formula  symmetry  method  volume [Å³ per atom]
BaYGa  #129  r2SCAN meta-GGA  34.7